First-principles data

r2SCAN shifted to the HSE06 gap predicts that monoclinic Zr2RhIrBi2 (Pm, no. 6) has a refractive index at 589 nm nearly normal to the ab plane of 4.91, a refractive index at 589 nm in a direction 5° from the a axis of 4.94 and a n_b(589 nm) of 4.94. r2SCAN shifted to the HSE06 gap+SOC predicts that orthorhombic Fr3KF4 (Cmmm, no. 65) has a n (E ∥ a, λ = 589 nm) of 1.57, a n_b(589 nm) of 1.58 and a refractive index for 589 nm light polarised parallel to the c-axis of 1.58. r2SCAN+rVV10 shifted to the HSE06 gap gives K8OI3Br3 (R-3m) an ordinary-ray index of refraction at a wavelength of 589 nm of 1.63 and a refractive index for 589 nm light polarised parallel to the c-axis of 1.64. r2SCAN shifted to the HSE06 gap predicts that natrotantite (Na2Ta4O11) has an ordinary-ray index of refraction at a wavelength of 589 nm of 2.12 and a refractive index for 589 nm light polarised parallel to the c-axis of 2.20. r2SCAN+rVV10 shifted to the HSE06 gap gives triclinic C11H12N2O2 (P-1, no. 2) a refractive index at 589 nm in a direction 37° from the a axis of 1.62, a RI at 589 nm (30° from the c axis) of 1.83 and a refractive index for 589 nm light polarised at an angle of 43° to the b-axis of 1.98. r2SCAN+U shifted to the HSE06 gap predicts that low-temperature NaTiSi2O6 pyroxene has a refractive index at 589 nm nearly normal to the bc plane of 1.72, a refractive index at 589 nm nearly normal to the ab plane of 1.73 and a refractive index for 589 nm light polarised at an angle of 3° to the b-axis of 1.76. r2SCAN+U shifted to the HSE06 gap predicts that triclinic SrFe4O8 (P-1, no. 2) has a RI at 589 nm (25° from the c axis) of 1.96, a refractive index at 589 nm in a direction 53° from the a axis of 2.33 and a refractive index for 589 nm light polarised at an angle of 29° to the b-axis of 2.84. r2SCAN shifted to the HSE06 gap gives SnO2 (Pnma) a n (E ∥ a, λ = 589 nm) of 1.88, a n_b(589 nm) of 1.96 and a refractive index for 589 nm light polarised parallel to the c-axis of 1.89. Experimentally, SnO2 (cassiterite, P42/mnm) has a refractive index of 2 (at 589 nm, in the basal plane) and a refractive index of 2.093 (single crystal, at 589 nm, along c, 298 K). r2SCAN shifted to the HSE06 gap+SOC predicts that tetragonal Li2TlInTe4 (I-4, no. 82) has an ordinary-ray index of refraction at a wavelength of 589 nm of 3.58 and a refractive index for 589 nm light polarised parallel to the c-axis of 3.55. r2SCAN+rVV10 shifted to the HSE06 gap predicts that triclinic C11H17N3O4S (P-1, no. 2) has a refractive index at 589 nm in a direction 26° from the a axis of 1.57, a refractive index for 589 nm light polarised at an angle of 42° to the b-axis of 1.84 and a refractive index for 589 nm light polarised at an angle of 49° to the b-axis of 2.27. r2SCAN shifted to the HSE06 gap predicts that hexagonal cesium trifluorozincate (CsZnF3) (P6_3/mmc, no. 194) has an ordinary-ray index of refraction at a wavelength of 589 nm of 1.50 and a refractive index for 589 nm light polarised parallel to the c-axis of 1.51. r2SCAN+rVV10 shifted to the HSE06 gap gives C24H16Cu4N30 (P-1) a refractive index for 589 nm light polarised at an angle of 31° to the b-axis of 1.91, a RI at 589 nm (51° from the c axis) of 2.35 and a refractive index at 589 nm in a direction 37° from the a axis of 2.76. r2SCAN+rVV10 shifted to the HSE06 gap gives triclinic C16H14Br2S2 (P1, no. 1) a refractive index at 589 nm in a direction 15° from the a axis of 1.71, a refractive index for 589 nm light polarised at an angle of 49° to the b-axis of 2.01 and a RI at 589 nm (40° from the c axis) of 2.03. r2SCAN+U shifted to the HSE06 gap gives α-ferric fluoride an ordinary-ray index of refraction at a wavelength of 589 nm of 1.60 and a refractive index for 589 nm light polarised parallel to the c-axis of 1.61. Experimentally, it has a refractive index of 1.541 (at 589 nm, in the basal plane) and a refractive index of 1.552 (at 589 nm, along c). r2SCAN shifted to the HSE06 gap predicts that monoclinic Ca3AlP3 (P2_1/c, no. 14) has a RI at 589 nm (27° from the c axis) of 2.99, a n_b(589 nm) of 3.07 and a refractive index at 589 nm in a direction 36° from the a axis of 3.10. r2SCAN+rVV10 shifted to the HSE06 gap gives hexagonal NaAgBrCl (P-6m2, no. 187) an ordinary-ray index of refraction at a wavelength of 589 nm of 1.83 and a refractive index for 589 nm light polarised parallel to the c-axis of 1.79.